Simulation summary

## a 6-atom Ru cluster on β-Si3N4(10-10) with 4.5 NH2 and 4.5 NH per nm², unreacted with the surface
rev-vdW-DF2 results
remark: the same calculation in r2SCAN+rVV10 missed its lab check; the flat form isn't level
ΔE(upright or heaped − flat-lying): -3.12 eV

## Bi cluster of 3 atoms on the Si(111) surface, each top Si site bearing a single CH3, no chemical reaction with the support
PBEsol results
remark: the same calculation in r2SCAN+rVV10 missed its lab check
ΔE(upright or heaped − flat-lying): 0.03 eV

## Ni_5 on NH-terminated TiN(111), NH filling every site of the next N layer, no chemical reaction with the support
r²SCAN+rVV10 results
remark: this method missed its lab check; a larger cell may hold a lower, longer shape; rests on an intact structure that is metastable against reacting with the surface; an idealized termination; the flat form isn't level
ΔE(upright or heaped − flat-lying): -0.90 eV